DFT results

When Ti2VSn (P4/mmm) is calculated with DFT-r2SCAN, the product of resistivity and electron mean free path in the ab plane is 14.05 10⁻¹⁶ Ω m² and the ρλ along the c-axis is 11.14 10⁻¹⁶ Ω m².

We ran rev-vdW-DF2 on N3Zr4 (R-3m) (using the Ti4N3 cell parameters) and found that its DOS near E_F (about ±0.2 eV) is 0.452 states/eV per atom.

We ran DFT-HSE06 on AlIn3N2P2 (Pmm2) (remark: doubtful: it includes the strain energy of another functional's geometry) and found that its E_form is -0.17 eV atom⁻¹.

We ran DFT-PBEsol on Ti4MoAl3 (P4/mmm) and found that its theoretical density is 4.872 g cm⁻³, its average nearest-neighbour interatomic distance is 2.723 angstrom, its a is 3.249 angstrom, its c lattice constant is 11.89 angstrom and its average distance from the Al site to its 8 nearest neighbors is 2.749 angstrom.